Simulation summary

formula & system & theory & H-C distance (new bond, second product) [Å] & H–C Mayer bond order in the second product (new bond) \\
\hline
the gas-phase reaction Ru(EtCp)2 + Si(OH)(NH2)3 → Ru(OSi(NH2)3)(EtCp) + EtCpH & second reactant: a molecular model of a silanol on nitride; surface modeled: silicon nitride; EtCpH: 1-ethylcyclopentadiene & ωB97X-D3(BJ) & 1.11 & 0.92 \\